DFT results

atomic H adsorbed on a free monolayer of h-BN (0.74/nm² coverage) was studied in r2SCAN+rVV10, where its shortest nonbonded distance from adsorbate H to surface B equals 2.60 Å.